{"compound": "LiLa2FeO6", "space_group": "R-3", "system": "lithium-site bismuth, 1 in every 4 substituted", "method": "r2SCAN", "remark": "not the ground state", "length of lattice vector a [Å]": 5.611, "cell parameter along the c axis [Å]": 13.35, "doped-site bond distance d_avg, averaged over the 6 nearest neighbours [Å]": 2.067, "atomic volume change ΔΩ/Ω0 [%]": 8.218}
{"compound": "GaAl6P6Sb", "space_group": "Cm", "method": "r2SCAN", "length of lattice vector a [Å]": 6.811, "b-axis lattice constant [Å]": 3.932, "cell parameter along the c axis [Å]": 22.69}
{"compound": "Ba3RuFe2O9", "space_group": "P-3m1", "method": "r2SCAN", "length of lattice vector a [Å]": 5.641, "cell parameter along the c axis [Å]": 6.922}
{"compound": "YSc2GaN4", "space_group": "R3m", "method": "HSE06", "length of lattice vector a [Å]": 3.216, "cell parameter along the c axis [Å]": 62.02}
{"compound": "Zr2RhPt3Si4", "space_group": "P-4m2", "method": "r2SCAN", "length of lattice vector a [Å]": 3.864, "cell parameter along the c axis [Å]": 10.65}
{"compound": "LaAu2Zn2", "space_group": "I4/mmm", "method": "r2SCAN", "length of lattice vector a [Å]": 4.153, "cell parameter along the c axis [Å]": 12.10, "ρ_calc [g/cm^3]": 10.56, "mean nearest-neighbor separation [Å]": 2.755, "shortest interatomic distance [Å]": 2.629}
{"compound": "Mg2Si", "space_group": "Pnma", "experiment": "Mg2Si (Fm-3m): density 1.94 g/cm³ (300 K)", "method": "r2SCAN", "length of lattice vector a [Å]": 7.006, "b-axis lattice constant [Å]": 4.189, "cell parameter along the c axis [Å]": 7.993, "ρ_calc [g/cm^3]": 2.171, "mean nearest-neighbor separation [Å]": 2.686, "shortest interatomic distance [Å]": 2.634}
{"compound": "PtNb2Se6", "space_group": "C2/m", "method": "r²SCAN+D3(BJ)", "length of lattice vector a [Å]": 12.55, "b-axis lattice constant [Å]": 3.384, "cell parameter along the c axis [Å]": 10.43}
{"compound": "Ta7VC8", "space_group": "P-1", "system": "carbon-site boron (site 4 of 4), 1 in every 16 substituted", "method": "r2SCAN", "length of lattice vector a [Å]": 3.141, "b-axis lattice constant [Å]": 5.441, "cell parameter along the c axis [Å]": 10.39, "doped-site bond distance d_avg, averaged over the 6 nearest neighbours [Å]": 2.226, "atomic volume change ΔΩ/Ω0 [%]": 0.454}
{"compound": "CoNi2Cu2Al5", "space_group": "P4mm", "system": "aluminum-site lead (next to 6 Al, 4 Co and 4 Cu), 1 in every 20 substituted", "method": "r2SCAN", "length of lattice vector a [Å]": 2.913, "cell parameter along the c axis [Å]": 14.67, "doped-site bond distance d_avg, averaged over the 14 nearest neighbours [Å]": 2.795, "atomic volume change ΔΩ/Ω0 [%]": 2.499}
{"compound": "TaWMo3N5", "space_group": "P3m1", "method": "r2SCAN", "length of lattice vector a [Å]": 2.882, "cell parameter along the c axis [Å]": 14.26}
{"compound": "TiVMoCo", "space_group": "F-43m", "method": "r2SCAN", "length of lattice vector a [Å]": 5.997}
{"compound": "Hf8C3N4", "space_group": "C2/m", "system": "hafnium-site tin (next to 1 C and 4 N), 1 in every 16 substituted", "method": "r2SCAN", "length of lattice vector a [Å]": 9.172, "b-axis lattice constant [Å]": 9.221, "cell parameter along the c axis [Å]": 6.454, "atomic volume change ΔΩ/Ω0 [%]": 1.381}
{"compound": "MgHgZn4Te6", "space_group": "Cm", "system": "zinc-site aluminum (site 1 of 4), dopant: Al, 25%", "method": "r2SCAN", "length of lattice vector a [Å]": 16.59, "b-axis lattice constant [Å]": 4.471, "cell parameter along the c axis [Å]": 10.48, "doped-site bond distance d_avg, averaged over the 4 nearest neighbours [Å]": 2.659, "atomic volume change ΔΩ/Ω0 [%]": 2.599}
{"compound": "Ta5Si3", "space_group": "Fmmm", "system": "silicon-site bismuth (9-fold site), 1 in every 12 substituted", "method": "r2SCAN", "length of lattice vector a [Å]": 9.294, "b-axis lattice constant [Å]": 9.346, "cell parameter along the c axis [Å]": 11.95, "doped-site bond distance d_avg, averaged over the 9 nearest neighbours [Å]": 2.752, "atomic volume change ΔΩ/Ω0 [%]": 2.714}
{"compound": "Mg3Cd4ZnO8", "space_group": "Pmm2", "system": "F substituting for O (next to 5 Cd and 1 Zn), 12.5% F", "method": "r2SCAN", "length of lattice vector a [Å]": 3.090, "b-axis lattice constant [Å]": 6.236, "cell parameter along the c axis [Å]": 9.787, "doped-site bond distance d_avg, averaged over the 6 nearest neighbours [Å]": 2.441, "atomic volume change ΔΩ/Ω0 [%]": 4.008}
{"compound": "LaHfNbN3", "space_group": "P2_1/m", "method": "r2SCAN", "length of lattice vector a [Å]": 5.754, "b-axis lattice constant [Å]": 3.313, "cell parameter along the c axis [Å]": 8.579, "ρ_calc [g/cm^3]": 9.440, "mean nearest-neighbor separation [Å]": 2.253, "lattice angle β of the conventional cell [degrees]": 103.3}
{"compound": "ordered Sc0.5Al0.5N", "space_group": "Pm", "system": "aluminum-site germanium (site 3 of 4), 1 in every 8 substituted", "method": "r2SCAN", "length of lattice vector a [Å]": 5.833, "b-axis lattice constant [Å]": 3.320, "cell parameter along the c axis [Å]": 10.19, "doped-site bond distance d_avg, averaged over the 4 nearest neighbours [Å]": 1.890, "atomic volume change ΔΩ/Ω0 [%]": 0.694}
{"compound": "CaMg6Y", "space_group": "P4/mmm", "system": "magnesium-site zinc (site 1 of 2), 1 in every 24 substituted", "method": "r2SCAN", "length of lattice vector a [Å]": 6.606, "cell parameter along the c axis [Å]": 4.719, "doped-site bond distance d_avg, averaged over the 12 nearest neighbours [Å]": 3.261, "atomic volume change ΔΩ/Ω0 [%]": -1.380}
{"compound": "Ba3FeC4", "space_group": "P-1", "method": "PBEsol", "length of lattice vector a [Å]": 3.959, "b-axis lattice constant [Å]": 4.794, "cell parameter along the c axis [Å]": 8.754, "ρ_calc [g/cm^3]": 5.356, "mean nearest-neighbor separation [Å]": 1.960, "average distance d_avg from Fe to the 2 nearest atoms [Å]": 1.847}
{"compound": "HfV8W3", "space_group": "P3m1", "method": "r2SCAN", "length of lattice vector a [Å]": 4.995, "cell parameter along the c axis [Å]": 8.071}
{"compound": "Mg2Ag3In", "space_group": "Cmmm", "method": "r2SCAN", "length of lattice vector a [Å]": 4.641, "b-axis lattice constant [Å]": 13.96, "cell parameter along the c axis [Å]": 6.865}
{"compound": "ε-CoSi", "system": "silicon-site gold, 1 in every 16 substituted", "method": "r2SCAN", "length of lattice vector a [Å]": 4.429, "doped-site bond distance d_avg, averaged over the 13 nearest neighbours [Å]": 2.620, "atomic volume change ΔΩ/Ω0 [%]": 3.160}
{"compound": "La2Rh4AgSn3", "space_group": "C222", "method": "r2SCAN", "length of lattice vector a [Å]": 6.178, "b-axis lattice constant [Å]": 6.180, "cell parameter along the c axis [Å]": 11.23}
{"compound": "In9Sn2Bi", "space_group": "P4/mmm", "method": "r2SCAN", "length of lattice vector a [Å]": 4.904, "cell parameter along the c axis [Å]": 13.55}
{"compound": "Y2NbIr4Si3", "space_group": "P-4m2", "system": "Ga substituting for Si (5-fold site), 1 in 12", "method": "r2SCAN", "length of lattice vector a [Å]": 4.095, "cell parameter along the c axis [Å]": 10.38, "doped-site bond distance d_avg, averaged over the 5 nearest neighbours [Å]": 2.500, "atomic volume change ΔΩ/Ω0 [%]": 0.544}
{"compound": "K2HSBr", "space_group": "P2_1/m", "method": "PBEsol", "length of lattice vector a [Å]": 6.537, "b-axis lattice constant [Å]": 4.791, "cell parameter along the c axis [Å]": 8.848}
{"compound": "K2Pb2Ge2O7", "space_group": "P-3", "method": "HSE06", "length of lattice vector a [Å]": 5.807, "cell parameter along the c axis [Å]": 8.035}
{"compound": "Ta2Ni9Al", "space_group": "P4/mmm", "method": "r2SCAN", "length of lattice vector a [Å]": 3.613, "cell parameter along the c axis [Å]": 10.74}
{"compound": "Hf3Zr4CN6", "space_group": "P1", "method": "r2SCAN", "length of lattice vector a [Å]": 3.233, "b-axis lattice constant [Å]": 5.614, "cell parameter along the c axis [Å]": 9.723}
{"compound": "A15 Nb3Ir", "system": "iridium-site nickel, 1 in every 8 substituted", "method": "r2SCAN", "length of lattice vector a [Å]": 5.141, "doped-site bond distance d_avg, averaged over the 12 nearest neighbours [Å]": 2.864, "atomic volume change ΔΩ/Ω0 [%]": -0.491}
{"compound": "Mn5Co3", "space_group": "Cmmm", "method": "PBEsol", "remark": "doubtful", "length of lattice vector a [Å]": 6.876, "b-axis lattice constant [Å]": 6.932, "cell parameter along the c axis [Å]": 3.447}